Calculated properties

Within r²SCAN, La2Zn3Ge in Fmmm is found to have a formation energy from the elements of -0.58 eV atom⁻¹.

C32H30O8S2 in P-1 was studied in r2SCAN+rVV10, where its average Bader charge of C equals 0.18 e, its average Bader charge of H equals 0.14 e, its average Bader charge of O equals -1.25 e and its average Bader charge of S equals 0.04 e.

Within r²SCAN, HfFeGe in I4/mmm is found to have an electronic density of states N(EF) with SO coupling of 0.47 per eV per atom.

ZrTaTe4 in C2/m was studied in r2SCAN+rVV10, where its average interband contribution to Im(ε) in the 800–2500 nm range equals 16.

Within r²SCAN, Na2AgInF6 in R3 is found to have a m* of holes parallel to the (001) plane of 38 m0 and a hole mass parallel to the c-axis of 10 m0.

Sr3Ca12Ag in P4/mmm was studied in r²SCAN, where its magnetic moment per atom equals 0.08 μB/atom.

Rb2Au2P2S6 in C2/m was studied in r2SCAN+rVV10, where its centroid of the occupied S 3p PDOS (E_VBM = 0) equals -2.58 eV.

Ni7Pt4Ge in Cm was studied in r²SCAN, where its magnetic polarization J equals 0.44 T and its spin polarisation P(EF) equals -52 %.